Relaxed structures from a DFT study of C on Si's site next to Sc on Si's site in SiC (P63mc)

They can include metastable forms and reference structures, such as a clean host or a free molecule. Learned potentials proposed many of the starting structures, and made any amorphous part.

A periodic cell (C201ScSi198, charge -1), relaxed in r2SCAN:
400
Lattice="15.3893 0 0 -7.6947 13.3275 0 0 0 20.1545" pbc="T T T"
Si 0.001 0 0.002
Si 3.078 0 0
Si 6.155 0 -0.001
Si 12.31 0 -0.001
Si -1.54 2.666 0.001
Si 1.54 2.664 0
Si 4.617 2.664 0
Si 7.695 2.665 -0.001
Si 10.771 2.665 -0.001
Si -3.078 5.332 0
Si -0.001 5.331 -0.001
Si 3.079 5.33 -0.001
Si 6.156 5.33 0.001
Si 9.233 5.331 0
Si -4.617 7.998 0.001
Si 1.538 7.997 -0.001
Si 4.617 7.996 0
Si 7.695 7.996 0.001
Si -6.155 10.664 0.002
Si -3.078 10.664 0
Si 3.077 10.663 -0.001
Si 6.155 10.662 0
C 0.001 -0.001 1.892
C 3.078 0.001 1.89
C 6.155 0 1.89
C 9.234 0.001 1.886
C 12.31 0 1.888
C -1.54 2.666 1.889
C 1.541 2.665 1.891
C 4.616 2.664 1.89
C 7.696 2.665 1.889
C 10.772 2.665 1.889
C -3.078 5.331 1.889
C -0.001 5.332 1.888
C 3.079 5.331 1.888
C 6.156 5.33 1.891
C 9.233 5.331 1.891
C -4.616 7.997 1.891
C -1.539 7.997 1.887
C 1.539 7.997 1.889
C 4.616 7.996 1.889
C 7.695 7.996 1.89
C -6.155 10.664 1.894
C -3.077 10.664 1.89
C 0.001 10.661 1.885
C 3.077 10.662 1.889
C 6.154 10.661 1.887
Si 0 1.777 2.521
Si 3.079 1.774 2.528
Si 6.157 1.778 2.521
Si 9.233 1.776 2.522
Si 12.311 1.777 2.521
Si -1.539 4.443 2.521
Si 1.539 4.444 2.518
Si 4.617 4.441 2.523
Si 7.695 4.44 2.525
Si 10.772 4.442 2.522
Si -3.078 7.109 2.521
Si 0 7.109 2.519
Si 3.077 7.107 2.521
Si 6.156 7.107 2.521
Si 9.234 7.108 2.523
Si -4.615 9.775 2.525
Si -1.538 9.775 2.519
Si 1.537 9.774 2.522
Si 4.616 9.773 2.52
Si 7.694 9.773 2.52
Si -6.151 12.442 2.53
Si -3.081 12.441 2.526
Si 0.002 12.437 2.517
Si 3.076 12.439 2.522
Si 6.154 12.438 2.519
C -0.001 1.777 4.413
C 3.08 1.775 4.427
C 6.158 1.777 4.413
C 9.233 1.775 4.419
C 12.311 1.776 4.416
C -1.539 4.443 4.415
C 1.539 4.446 4.409
C 4.617 4.44 4.417
C 7.696 4.438 4.422
C 10.773 4.442 4.417
C -3.077 7.109 4.416
C 0 7.109 4.413
C 3.077 7.107 4.417
C 6.155 7.106 4.415
C 9.235 7.108 4.419
C -4.613 9.776 4.42
C -1.535 9.774 4.412
C 1.537 9.774 4.419
C 4.614 9.772 4.415
C 7.692 9.772 4.411
C -6.149 12.444 4.43
C -3.08 12.442 4.423
C 0.005 12.436 4.407
C 3.074 12.439 4.418
C 6.151 12.437 4.41
Si 9.229 -0.001 5.047
Si -1.538 2.665 5.042
Si 1.538 2.671 5.036
Si 4.62 2.662 5.049
Si 10.773 2.664 5.042
Si -3.077 5.332 5.041
Si 0 5.332 5.038
Si 3.078 5.328 5.042
Si 6.156 5.329 5.043
Si 9.234 5.33 5.044
Si -4.615 8 5.045
Si -1.537 7.998 5.039
Si 1.538 7.996 5.042
Si 4.616 7.995 5.04
Si 7.694 7.996 5.04
Si -3.068 10.665 5.046
Si -0.003 10.665 5.047
Si 3.076 10.661 5.041
Si 6.154 10.661 5.039
Si 9.23 10.661 5.039
Si -1.532 13.325 5.026
Si 4.614 13.326 5.041
Si 7.689 13.325 5.037
Si 3.085 0.005 5.086
Si 7.694 2.658 5.052
C 9.227 0 6.939
C -1.54 2.666 6.93
C 1.536 2.679 6.91
C 4.628 2.662 6.933
C 7.694 2.652 6.947
C 10.772 2.664 6.928
C -3.077 5.332 6.929
C -0.001 5.335 6.925
C 3.079 5.325 6.931
C 6.157 5.331 6.928
C 9.234 5.328 6.933
C -4.613 8.001 6.934
C -1.536 7.998 6.924
C 1.537 7.997 6.931
C 4.615 7.993 6.928
C 7.692 7.994 6.926
C -3.057 10.666 6.927
C -0.004 10.669 6.941
C 3.076 10.66 6.929
C 6.151 10.659 6.927
C 9.222 10.655 6.913
C -1.516 13.321 6.889
C 4.608 13.326 6.927
C 7.679 13.322 6.912
C 3.093 0.008 7.008
Si 1.495 0.913 7.563
Si 4.712 0.89 7.602
Si 7.674 0.866 7.593
Si 10.764 0.887 7.561
Si 13.841 0.886 7.564
Si 3.083 3.537 7.558
Si 9.231 3.547 7.563
Si -0.001 3.56 7.562
Si 6.159 3.557 7.572
Si 12.31 3.554 7.561
Si -1.538 6.224 7.559
Si 1.539 6.217 7.56
Si 4.617 6.215 7.561
Si 7.694 6.219 7.561
Si 10.774 6.222 7.562
Si -3.067 8.893 7.565
Si -0.003 8.892 7.561
Si 3.077 8.883 7.56
Si 6.154 8.883 7.56
Si 9.229 8.884 7.564
Si -4.618 11.506 7.566
Si 1.54 11.549 7.566
Si 4.614 11.549 7.56
Si -1.535 11.591 7.584
Si 7.693 11.551 7.556
C 1.332 0.999 9.381
C -4.626 11.331 9.387
C 7.587 0.788 9.525
C 5.013 0.892 9.452
C 10.735 0.888 9.454
C 13.793 0.887 9.457
C 3.101 3.501 9.452
C 9.222 3.531 9.455
C -0.021 3.593 9.456
C 6.181 3.591 9.462
C 12.302 3.557 9.455
C -1.541 6.228 9.454
C 1.542 6.216 9.456
C 4.616 6.215 9.456
C 7.695 6.218 9.455
C 10.773 6.221 9.456
C -3.04 8.89 9.457
C -0.011 8.914 9.455
C 3.077 8.883 9.455
C 6.15 8.88 9.455
C 9.21 8.853 9.457
C 1.548 11.545 9.458
C 4.61 11.548 9.455
C 7.688 11.549 9.451
C -1.529 11.752 9.51
Sc 3.122 0.022 9.966
C 6.215 0.038 10.057
Si 15.352 0.014 10.068
Si 4.698 2.629 10.078
Si 7.673 2.633 10.082
Si 1.506 2.674 10.069
Si 10.766 2.662 10.077
Si 13.842 2.668 10.074
Si -3.078 5.335 10.076
Si -0.009 5.345 10.079
Si 3.087 5.305 10.075
Si 6.163 5.341 10.082
Si 9.228 5.323 10.076
Si -4.611 8.01 10.073
Si -1.532 7.999 10.079
Si 1.535 8.005 10.076
Si 4.613 7.992 10.077
Si 7.688 7.984 10.079
Si 9.228 10.633 10.07
Si -3.063 10.69 10.075
Si -0.015 10.713 10.081
Si 3.077 10.657 10.079
Si 6.154 10.662 10.075
Si 1.511 13.313 10.088
Si 4.583 13.326 10.079
C 6.168 0.009 11.76
C 15.381 0 11.967
C 1.534 2.669 11.967
C 4.62 2.667 11.967
C 7.699 2.669 11.966
C 10.772 2.666 11.966
C 13.848 2.667 11.966
C -3.078 5.334 11.967
C -0.002 5.336 11.97
C 3.078 5.326 11.965
C 6.156 5.335 11.971
C 9.234 5.331 11.965
C -4.615 8.001 11.965
C -1.536 7.998 11.969
C 1.537 7.997 11.966
C 4.615 7.995 11.968
C 7.69 7.995 11.97
C -3.077 10.665 11.964
C 0.001 10.663 11.964
C 3.078 10.66 11.968
C 6.153 10.661 11.967
C 9.228 10.661 11.967
C 1.545 13.325 11.97
C 4.608 13.325 11.969
C 3.07 0.005 12.113
Si 6.156 1.759 12.545
Si -3.07 12.46 12.549
Si -0.017 12.452 12.543
Si 0.001 1.775 12.594
Si 3.076 1.77 12.606
Si 9.234 1.776 12.592
Si 12.311 1.776 12.595
Si -1.539 4.443 12.595
Si 1.536 4.439 12.595
Si 4.619 4.437 12.594
Si 7.694 4.443 12.593
Si 10.773 4.443 12.594
Si -3.078 7.112 12.594
Si -0.001 7.11 12.599
Si 3.076 7.104 12.592
Si 6.155 7.108 12.6
Si 9.234 7.111 12.592
Si -4.618 9.784 12.591
Si -1.542 9.779 12.59
Si 1.537 9.776 12.593
Si 4.616 9.772 12.596
Si 7.696 9.775 12.596
Si -6.151 12.445 12.605
Si 3.076 12.436 12.599
Si 6.154 12.441 12.595
C 0 1.777 14.495
C 3.076 1.798 14.508
C 6.156 1.762 14.463
C 9.235 1.778 14.488
C 12.311 1.777 14.493
C -1.54 4.443 14.493
C 1.537 4.446 14.494
C 4.619 4.444 14.492
C 7.694 4.442 14.491
C 10.772 4.443 14.491
C -3.079 7.11 14.492
C 0 7.109 14.495
C 3.077 7.108 14.491
C 6.155 7.108 14.496
C 9.234 7.109 14.491
C -4.617 9.779 14.492
C -1.538 9.772 14.487
C 1.538 9.775 14.49
C 4.615 9.772 14.494
C 7.692 9.772 14.495
C -6.171 12.431 14.51
C -3.05 12.441 14.475
C -0.011 12.447 14.46
C 3.076 12.438 14.494
C 6.151 12.438 14.494
Si 3.083 0.002 15.086
Si 6.158 -0.001 15.108
Si 9.227 0 15.1
Si 12.31 -0.001 15.114
Si -1.538 2.665 15.114
Si 1.539 2.669 15.119
Si 4.619 2.664 15.106
Si 7.69 2.66 15.1
Si 10.772 2.666 15.112
Si -3.078 5.333 15.113
Si 0 5.332 15.115
Si 3.078 5.33 15.113
Si 6.155 5.33 15.114
Si 9.233 5.332 15.112
Si -4.617 8.002 15.112
Si -1.539 7.999 15.112
Si 1.538 7.998 15.113
Si 4.616 7.996 15.115
Si 7.694 7.997 15.115
Si -3.072 10.67 15.103
Si -0.004 10.669 15.099
Si 3.076 10.662 15.114
Si 6.155 10.662 15.115
Si 9.23 10.663 15.119
Si 7.692 13.325 15.119
C 3.081 -0.001 16.993
C 6.158 0.002 17.002
C 9.23 0 16.996
C 12.31 0.001 17.006
C 15.386 0.001 17.01
C -1.54 2.666 17.007
C 1.536 2.667 17.01
C 4.622 2.665 17.002
C 7.692 2.664 16.997
C 10.771 2.666 17.003
C -3.079 5.332 17.005
C -0.001 5.332 17.006
C 3.078 5.331 17.005
C 6.156 5.331 17.005
C 9.233 5.332 17.004
C -4.617 7.998 17.005
C -1.54 7.998 17.003
C 1.539 7.997 17.004
C 4.616 7.996 17.006
C 7.695 7.996 17.006
C -3.078 10.664 17
C -0.001 10.666 16.995
C 3.077 10.662 17.005
C 6.155 10.662 17.006
C 9.233 10.66 17.01
Si 1.542 0.887 17.63
Si 4.617 0.887 17.629
Si 7.693 0.889 17.631
Si 10.77 0.888 17.63
Si 13.85 0.889 17.638
Si -0.001 3.554 17.637
Si 3.08 3.552 17.632
Si 6.156 3.553 17.633
Si 9.231 3.554 17.63
Si 12.31 3.554 17.634
Si -1.54 6.221 17.634
Si 1.539 6.22 17.634
Si 4.617 6.219 17.635
Si 7.694 6.22 17.635
Si 10.772 6.221 17.634
Si -3.079 8.889 17.632
Si -0.001 8.888 17.629
Si 3.078 8.885 17.635
Si 6.156 8.885 17.635
Si 9.234 8.886 17.637
Si -4.616 11.553 17.63
Si -1.54 11.553 17.63
Si 1.537 11.552 17.63
Si 4.616 11.551 17.635
Si 7.695 11.551 17.637
C 1.54 0.888 19.53
C 4.617 0.888 19.529
C 7.695 0.889 19.529
C 10.771 0.889 19.528
C 13.85 0.889 19.534
C 0 3.554 19.534
C 3.079 3.554 19.53
C 6.156 3.554 19.531
C 9.233 3.554 19.528
C 12.31 3.555 19.531
C -1.54 6.22 19.53
C 1.539 6.22 19.531
C 4.618 6.219 19.531
C 7.695 6.219 19.532
C 10.772 6.22 19.532
C -3.079 8.887 19.53
C 0 8.886 19.527
C 3.078 8.885 19.531
C 6.156 8.884 19.531
C 9.233 8.885 19.534
C -4.617 11.552 19.53
C -1.539 11.551 19.528
C 1.538 11.551 19.527
C 4.616 11.551 19.531
C 7.694 11.55 19.533
Si 9.233 0.001 20.152
Si -1.539 7.998 20.152
Si 0 10.663 20.151
